Computed values

- BiCl8Ge2K (space group P-1, triclinic): r2SCAN+rVV10 mean Bader basin volume (K) 21.4 Å³, mean Bader basin volume (Bi) 20.6 Å³, mean Bader basin volume (Ge) 19.9 Å³, mean Bader basin volume (Cl) 32.6 Å³
- NaSbTe2 (space group R-3m, rhombohedral): r2SCAN+rVV10 mean Bader basin volume (Na) 10.2 Å³, mean Bader basin volume (Sb) 25.0 Å³, mean Bader basin volume (Te) 44.4 Å³
- AlB4Mg (space group Immm, orthorhombic): r2SCAN mean Bader basin volume (Mg) 4.6 Å³, mean Bader basin volume (Al) 4.7 Å³, mean Bader basin volume (B) 11.0 Å³
- Cu8Zn (space group I4/mmm, tetragonal): r2SCAN mean Bader basin volume (Cu) 11.7 Å³, mean Bader basin volume (Zn) 11.5 Å³
- Ge2NaO6Y (space group C2/c, monoclinic): r2SCAN mean Bader basin volume (Na) 9.1 Å³, mean Bader basin volume (Y) 12.4 Å³, mean Bader basin volume (Ge) 7.9 Å³, mean Bader basin volume (O) 16.5 Å³
- Ag2SeSnTe2 (space group Cmc21, orthorhombic): r2SCAN+rVV10 mean Bader basin volume (Ag) 24.9 Å³, mean Bader basin volume (Sn) 24.8 Å³, mean Bader basin volume (Te) 39.4 Å³, mean Bader basin volume (Se) 32.4 Å³
- Cd5S4Te (space group P3m1, trigonal): r2SCAN+rVV10 mean Bader basin volume (Cd) 21.3 Å³, mean Bader basin volume (Te) 39.8 Å³, mean Bader basin volume (S) 30.4 Å³
- AlInZn (space group P21/m, monoclinic): r2SCAN mean Bader basin volume (Zn) 19.9 Å³, mean Bader basin volume (In) 26.0 Å³, mean Bader basin volume (Al) 14.1 Å³
- Tl3InSn3S8 (space group R-3m): r2SCAN+rVV10 mean Bader basin volume (Tl) 29.6 Å³, mean Bader basin volume (In) 15.0 Å³, mean Bader basin volume (Sn) 16.5 Å³, mean Bader basin volume (S) 27.2 Å³
- AgCa5Ga2 (space group I4/mcm, tetragonal): r2SCAN mean Bader basin volume (Ca) 17.8 Å³, mean Bader basin volume (Ag) 56.1 Å³, mean Bader basin volume (Ga) 45.0 Å³
- C11H8BrN3O3 (space group P21, monoclinic): r2SCAN+rVV10 mean Bader basin volume (C) 9.3 Å³, mean Bader basin volume (H) 5.2 Å³, mean Bader basin volume (O) 15.9 Å³, mean Bader basin volume (N) 15.4 Å³, mean Bader basin volume (Br) 36.4 Å³
- Au2ORb6 (space group P21/c, monoclinic): r2SCAN mean Bader basin volume (Rb) 38.6 Å³, mean Bader basin volume (Au) 62.0 Å³, mean Bader basin volume (O) 21.1 Å³
- Al3Ca2Sn (space group R-3m, rhombohedral): r2SCAN mean Bader basin volume (Ca) 15.0 Å³, mean Bader basin volume (Al) 23.1 Å³, mean Bader basin volume (Sn) 36.2 Å³
- Hf5Si4V (space group P4/m, tetragonal): r2SCAN mean Bader basin volume (Hf) 15.3 Å³, mean Bader basin volume (V) 14.6 Å³, mean Bader basin volume (Si) 20.4 Å³
- Au6ScY2 (space group C2/m, monoclinic): r2SCAN mean Bader basin volume (Y) 14.1 Å³, mean Bader basin volume (Sc) 11.0 Å³, mean Bader basin volume (Au) 24.0 Å³
- Cu2KS4Ta (space group Ama2, orthorhombic): r2SCAN mean Bader basin volume (K) 23.7 Å³, mean Bader basin volume (Cu) 13.8 Å³, mean Bader basin volume (Ta) 13.9 Å³, mean Bader basin volume (S) 31.1 Å³
- AuBaGaZn2 (space group I4mm, tetragonal): r2SCAN mean Bader basin volume (Ba) 25.9 Å³, mean Bader basin volume (Au) 28.3 Å³, mean Bader basin volume (Zn) 17.7 Å³, mean Bader basin volume (Ga) 21.6 Å³
- CaGa2PdPt (space group P4/nmm, tetragonal): r2SCAN mean Bader basin volume (Ca) 13.7 Å³, mean Bader basin volume (Pd) 21.6 Å³, mean Bader basin volume (Pt) 27.5 Å³, mean Bader basin volume (Ga) 15.4 Å³
- iron diarsenide (FeAs2) (space group Pnnm, orthorhombic): r2SCAN mean Bader basin volume (Fe) 10.7 Å³, mean Bader basin volume (As) 17.1 Å³
- iridium(III) fluoride (IrF3) (space group Fd-3m, cubic): r2SCAN mean Bader basin volume (Ir) 14.2 Å³, mean Bader basin volume (F) 13.3 Å³
- Cs2F6KRu (space group Fm-3m, cubic): r2SCAN mean Bader basin volume (Cs) 34.0 Å³, mean Bader basin volume (K) 17.7 Å³, mean Bader basin volume (Ru) 12.0 Å³, mean Bader basin volume (F) 15.1 Å³
- MoTaW (space group Fmm2, orthorhombic): r2SCAN mean Bader basin volume (Ta) 15.6 Å³, mean Bader basin volume (W) 17.4 Å³, mean Bader basin volume (Mo) 16.2 Å³
- La4Mg7Sn6 (space group C2/m): r2SCAN mean Bader basin volume (La) 26.1 Å³, mean Bader basin volume (Mg) 8.6 Å³, mean Bader basin volume (Sn) 50.8 Å³
- BrTe4V (space group C2/c, monoclinic): r2SCAN+rVV10 mean Bader basin volume (V) 10.6 Å³, mean Bader basin volume (Te) 33.0 Å³, mean Bader basin volume (Br) 32.8 Å³
- C11H16Ag4I4N4 (space group P2/c, monoclinic): r2SCAN+rVV10 mean Bader basin volume (Ag) 21.7 Å³, mean Bader basin volume (C) 9.3 Å³, mean Bader basin volume (N) 12.5 Å³, mean Bader basin volume (H) 6.6 Å³, mean Bader basin volume (I) 44.3 Å³
- Cs2Na2Te4Ti (space group C222, orthorhombic): r2SCAN+rVV10 mean Bader basin volume (Cs) 44.1 Å³, mean Bader basin volume (Na) 10.5 Å³, mean Bader basin volume (Ti) 12.7 Å³, mean Bader basin volume (Te) 60.3 Å³
- plutonium (Pu) (space group P63/mmc, hexagonal): r2SCAN mean Bader basin volume (Pu) 25.4 Å³
- strontium titanium trioxide (SrTiO3) (space group Imma, orthorhombic): r2SCAN mean Bader basin volume (Sr) 15.4 Å³, mean Bader basin volume (Ti) 6.7 Å³, mean Bader basin volume (O) 12.5 Å³
- Ni(IO3)2·4H2O (space group P21/c, monoclinic): r2SCAN+rVV10 mean Bader basin volume (Ni) 8.8 Å³, mean Bader basin volume (H) 1.6 Å³, mean Bader basin volume (I) 17.5 Å³, mean Bader basin volume (O) 15.7 Å³
- BaBi6Y5 (space group C2/m, monoclinic): r2SCAN+rVV10 mean Bader basin volume (Ba) 26.9 Å³, mean Bader basin volume (Y) 18.1 Å³, mean Bader basin volume (Bi) 46.6 Å³
- Ag4Cl7Hg (space group P-1, triclinic): r2SCAN+rVV10 mean Bader basin volume (Ag) 18.3 Å³, mean Bader basin volume (Hg) 21.8 Å³, mean Bader basin volume (Cl) 25.6 Å³
- perovskite calcium zirconium sulfide: r2SCAN mean Bader basin volume (Ca) 13.6 Å³, mean Bader basin volume (Zr) 12.4 Å³, mean Bader basin volume (S) 28.4 Å³